Formula; Space group; Case; Theory; Remark; Result
(CH3)2NNH2* → N(CH3)2* + NH2* on CH2CHCHCH2/Ru(0001) (CH2CHCHCH2 precoverage = 2.0 nm⁻²); -; surface cell area 1.02 nm²; harmonic transition-state theory on r2SCAN+rVV10//rev-vdW-DF2; "the same calculation in rev-vdW-DF2 missed its lab check on clean surfaces' barriers; may be too fast, as any rise to the separated fragments isn't counted"; "base-10 logarithm of the forward reaction rate constant in s⁻¹ at 200 °C 9.9; base-10 logarithm of the forward reaction rate constant in s⁻¹ at 300 °C 10.5; base-10 logarithm of the forward reaction rate constant in s⁻¹ at 400 °C 10.9"
hydroxylated cubic bixbyite In2O3(111) (3.4 bridging OH/nm²); -; "C atom (in C2H6InO3; bonded to 2 H, O and In) of the adsorbed product of the step O-InMe2* + O3 → O-InMe(CH2-OOOH)* (earlier: InMe3 binds at O-H and loses Me as CH4), adsorption density 0.56 nm⁻²"; PBEsol ΔSCF on r2SCAN+rVV10 geometries; "not checked against measurements; the product may have lower forms"; ΔBE(C 1s) vs. C bonded to 3 H and In in InMe3(g) 0.42 eV
isolated slab of 6 cation layers cut parallel to the (100) plane of β-Ga2O3 (space group C2/m); -; hkl in the 12.2 × 3.0 × 5.8 Å setting, 2×1 supercell, unpassivated, 2 Zn-substituted Ga sites and 1 O vacancy per 35 Å² cell, dopants in the second cation layer; LDA on r2SCAN+rVV10 geometries; not checked against measurements; "solution energy (taking up wurtzite ZnO and giving off β-Ga2O3) 0.809 eV per Zn; doping-induced change in the vacuum level difference (dopant-side surface minus opposite surface) -0.09 eV"
3C-SiC; #216; scandium atom occupying a silicon lattice site (Sc_{Si}), 3C polytype, charge 0, spin 1/2, about C3v symmetry, nucleus: C with 4 Si at 1.88 to 1.89 Å, 2.82 Å from the atom with the most spin, mean of 3 alike; r2SCAN on HSE06 geometries; in a test radical the isotropic part was over 25% off the all-electron value; "carbon-13 contact hyperfine coupling 14.7 MHz; b(¹³C) (where A∥ = a + 2b) 6.81 MHz"
decomposition of surface-bound Ir(CH2CHCH2)3 to surface-bound Ir(CH2CHCH2)2(CH2CHCH) and H on Ir(111) with 5.6 coadsorbed CO per nm²; -; surface cell area 1.61 nm²; rev-vdW-DF2; "this method missed its lab check on clean surfaces' barriers; the barrier may be too high, as the path starts above the reactants' lowest state"; energy barrier for the surface reaction from the adsorbed initial state 0.77 eV
vitreous Y2Si2O7; -; one He atom, at one cell's bottleneck, in a ring of 3 Y and 3 O atoms, centred 1.88 Å from the nearest atom of the undisturbed glass, closest contact He to O 2.09 Å; rev-vdW-DF2 on r2SCAN+rVV10 geometries; "not checked against measurements; a learned potential made the glass; bonds of the glass change"; "activation energy for permeation, from the gas phase to the top of the easiest path through the glass 1.32 eV; diffusion activation energy ED (maximum along the most favourable pathway through the glass, measured from the most stable site) 1.25 eV"
surface-fluorinated (-111)-oriented monoclinic HfO2 (fluorine areal density 18.3 nm⁻²); -; "N atom (bonded to 2 C and Zr; one of 2 alike) of intact adsorbed Zr(NMe2)4, adsorption density 0.76 nm⁻²"; r2SCAN ΔSCF on r2SCAN+rVV10 geometries; "its lab check passed, but had no case like this; the surface is metastable, as it has a lower form; a bond of the surface opens"; N 1s core-level binding energy (CLBE, from the surface's pre-adsorption vacuum level, aligned to one measured peak) 404.39 eV
reactant complex of the gas-phase reaction Ru(C2H5)Cp(CO) + Si(NH2)(OSiH3)3 → RuH(NHSi(OSiH3)3)(C2H5)Cp(CO); -; "singlet; second reactant: a molecular model of an amino group on oxide; surface modeled: silicon oxynitride"; r2SCAN-D4//ωB97X-D3(BJ); not checked against measurements; H_rel (298 K, separated reactants as zero) -50.6 kJ/mol
AlN(0001) slab with three F adatoms per four first-layer Al atoms; -; Al atom (bonded to 3 Cl, and to 2 F of the surface) of intact adsorbed AlCl3, adsorption density 1.00 nm⁻²; r2SCAN ΔSCF on r2SCAN+rVV10 geometries; "its lab check passed, but had no case like this; the slab has an unscreened polarization field; partly dissociated, with a bond stretched by over 18%; the slab's own field lowers the top's lines by roughly 0.55 eV against the substrate's; at best metastable, as a reacted form is lower; a bond of the surface opens"; "EB(Al 2p3/2) − EB(substrate Al 2p3/2) 2.42 eV; initial-state part of BE(Al 2p3/2) − BE(substrate Al 2p3/2) 1.71 eV"
OsAl; #221; free-standing [110] nanowire (d = 0.99 nm), Al12Os12 per period, 24 atoms in total; PBEsol on rescaled r2SCAN geometries; partly reconstructed from the ideal cut; electronic density of states at the Fermi energy, N(EF) 0.303 states/(eV atom)
W(CO)6 adsorbed on single-layer WS2 without a substrate; -; 0.72 intact molecules per nm²; r2SCAN+rVV10; -; "total Bader charge summed over the adsorbate atoms, net of nuclear charge -0.03 e; vacuum-level change caused by the adsorbate -0.03 eV"
Ta4N5; I4/m; Ge on Ta's site, rich limits set by the pure elements or spontaneous vacancies, ignoring other compounds; optB86b-vdW on r2SCAN geometries; not checked against measurements; "solution energy of Ge under Ta-rich conditions, relative to bulk Ge 4.61 eV; solution energy of Ge under N-rich conditions, relative to bulk Ge 2.06 eV"
a bilayer of GaSe-type GaInS2 (S-Ga-In-S from the bottom) in AbbA CaaC stacking; -; sites lettered from the bottom, anions in capitals; r2SCAN+rVV10; -; "spacing of the atomic planes bounding the van der Waals gap 3.112 Å; rigid-layer shear mode frequency 14.8 1/cm; layer-breathing phonon frequency with the layers treated as rigid 27.9 1/cm"
(001) face of silicon (2×1 structure, rest of the surface covered with H); -; band of the umbrella of SiH3 bonded to C (one mode per cell) at the reacting site after the step Si2H6(g) → SiH3* + SiH3* (at the two atoms of one dimer (bare Si and bare C)), cell area 2.4 nm²; DFT (PBEsol); "not checked against measurements; the product may have lower forms"; IIR per cell (E ⊥ surface) 48 km/mol
orthorhombic antipolar HfO2 (space group No. 61, Pbca) containing indium on 6.25% of its cation sites and charge-balancing oxygen vacancies on 1.56% of its O sites; -; 0% biaxial strain relative to the polar phase's (001) plane, lowest-energy orientation for this phase, one Hf30In2O63 SQS cell; r2SCAN+rVV10; not checked against measurements; energy relative to the polar orthorhombic Pca2_1 film -15.2 meV per formula unit
clausthalite (PbSe); -; silicon in an interstitial position (Si_{i}), best-case growth conditions for incorporation, μ_Si = 0 eV with the elemental standard state as zero; r2SCAN+rVV10 with HSE06 band edges + a hydrogenic model with r2SCAN's band mass; "a lower state may be missing; not checked against measurements"; "formation energy E_f of the defect with charge +1 for a Fermi level at the top of the valence band 2.00 eV; formation energy E_f of the defect with charge 0 for a Fermi level at the top of the valence band 2.72 eV"